(11-20)-oriented CSnTeZn surface (R3m), 3.8 Å thick film by PBEsol → surface energy 0.49 J/m^2
(11-20)-oriented AlGaInN<sub>3</sub> surface (P3m1), 4.9 Å thick film by PBE+D3 (remark: doubtful: it includes the strain energy of another functional's geometry) → surface energy 1.80 J/m^2
rock-salt TiC (Fm-3m), (110) surface, 15.3 Å film by WC (remark: doubtful: it includes the strain energy of another functional's geometry) → surface energy 3.91 J/m^2; vs experimental value: TiC (Fm-3m): mean surface energy 1.19 J/m² (polycrystal)
(0001)-oriented α-quartz GeO<sub>2</sub> surface (P3<sub>2</sub>21), 9.5 Å thick film by PBE+D3 (remark: doubtful: it includes the strain energy of another functional's geometry) → surface energy 0.89 J/m^2
(11-20)-oriented FeLiO<sub>2</sub> surface (R-3m), 8.4 Å thick film by PBEsol → surface energy 1.33 J/m^2
(100)-oriented AlAs<sub>3</sub>Ga<sub>2</sub> surface (Imm2), 4.0 Å thick film by PET-OMat-S (machine-learned potential) → surface energy 0.49 J/m^2
(11-20)-oriented STeZn<sub>2</sub> surface (R3m), 4.0 Å thick film by PBE (remark: doubtful: it includes the strain energy of another functional's geometry) → surface energy 0.19 J/m^2
(110)-oriented CoNiPt<sub>2</sub> surface (Pmmm), 6.4 Å thick film by PW91 (remark: doubtful: it includes the strain energy of another functional's geometry) → surface energy 1.85 J/m^2
rock-salt YBi (Fm-3m), (001) surface, 15.8 Å film by PBE → surface energy 0.48 J/m^2
(110)-oriented Mo surface, 4.5 Å thick film by PBE+rVV10L (remark: doubtful: it includes the strain energy of another functional's geometry) → surface energy 3.06 J/m^2; vs experimental value: Mo (Im-3m): mean surface energy 1.96 J/m² (at melting point)
(100)-oriented NbO<sub>4</sub>Ti surface (Cmmm), 6.6 Å thick film by PBE (remark: doubtful: it includes the strain energy of another functional's geometry) → surface energy 0.42 J/m^2
(110)-oriented CoNiSi<sub>2</sub> surface (P4/mmm), 7.8 Å thick film by PBE (remark: doubtful: it includes the strain energy of another functional's geometry) → surface energy 0.67 J/m^2
MoSi2-type Hf2Cu (I4/mmm), (001) surface, 5.5 Å film by PET-OMAD-S (machine-learned potential) → surface energy 2.36 J/m^2
Cs2RbI3 (I4/mmm), (110) surface, 7.5 Å film by PET-MAD-S 1.6 (machine-learned potential) → surface energy 0.10 J/m^2
(11-20)-oriented KSe<sub>2</sub>Ti surface (R3m), 5.6 Å thick film by LDA (remark: doubtful: it includes the strain energy of another functional's geometry) → surface energy 0.49 J/m^2
In3Ga2AsSb4 (R3m), (11-20) surface, 6.8 Å film by revPBE+D3(BJ) (remark: doubtful: it includes the strain energy of another functional's geometry) → surface energy 0.69 J/m^2
(100)-oriented Au<sub>5</sub>Li<sub>2</sub> surface (C2/m), 14.0 Å thick film by revPBE+D3(BJ) (remark: doubtful: it includes the strain energy of another functional's geometry) → surface energy 1.56 J/m^2
(100)-oriented NbO<sub>5</sub>Ta surface (Pmn2<sub>1</sub>), 7.6 Å thick film by PBEsol (remark: doubtful: it includes the strain energy of another functional's geometry) → surface energy 0.71 J/m^2
In2GaAl2P5 (R3m), (11-20) surface, 6.0 Å film by PBEsol (remark: doubtful: it includes the strain energy of another functional's geometry) → surface energy 0.84 J/m^2
(010)-oriented GeO<sub>4</sub>Sn surface (P2<sub>1</sub>/c), 9.9 Å thick film by MACE-MPA-0 (machine-learned potential) → surface energy 1.06 J/m^2
(100)-oriented CuNi surface (C2/m), 4.0 Å thick film by PBEsol → surface energy 1.96 J/m^2
(0001)-oriented CNZr<sub>3</sub> surface (R-3), 15.8 Å thick film by PBEsol → surface energy 2.98 J/m^2
(110)-oriented GeMoSi surface (I4mm), 11.6 Å thick film by PBE → surface energy 1.90 J/m^2
(100)-oriented InN<sub>4</sub>Sc<sub>2</sub>Y surface (I-4m2), 9.3 Å thick film by r2SCAN → surface energy 1.07 J/m^2
(101)-oriented Pb<sub>2</sub>Rh surface (I4/mcm), 4.4 Å thick film by PBEsol → surface energy 0.78 J/m^2
In2GaAl3As6 (C2/m), (100) surface, 6.8 Å film by vdW-DF (remark: doubtful: it includes the strain energy of another functional's geometry) → surface energy 0.43 J/m^2
TiSi (Cmmm), (010) surface, 12.4 Å film by LDA (remark: doubtful: it includes the strain energy of another functional's geometry) → surface energy 1.51 J/m^2
BiSeI (Pnma), (010) surface, 8.4 Å film by PBEsol (remark: doubtful: it includes the strain energy of another functional's geometry) → surface energy 0.27 J/m^2
(11-20)-oriented As<sub>4</sub>Ga<sub>3</sub>In<sub>2</sub>Sb surface (R3m), 8.4 Å thick film by PBEsol → surface energy 0.53 J/m^2
(11-20)-oriented CGe<sub>3</sub> surface (P6<sub>3</sub>mc), 3.7 Å thick film by PBE → surface energy 0.32 J/m^2
TaW (Pm-3m), (110) surface, 4.6 Å film by PET-OMat-S (machine-learned potential) → surface energy 2.71 J/m^2
(110)-oriented CuSn<sub>4</sub> surface (Ccce), 11.3 Å thick film by PBE → surface energy 0.42 J/m^2